- CsAlS2 [C2/c]: r2SCAN volume 31 A^3/atom
- SrGa2SiN4 [I-42m]: PBEsol static dielectric constant κ 13
- TaNb2N5 [Cmc21]: HSE06 electron effective mass 0.45 m_e
- CaInAsO [P63mc]: SevenNet-0 (machine-learned potential) G_Hill 22.25 GPa, modulus of elasticity (Hill average) 56.91 GPa, C11 76.57 GPa, C12 32.83 GPa, C13 24.29 GPa, C33 70.91 GPa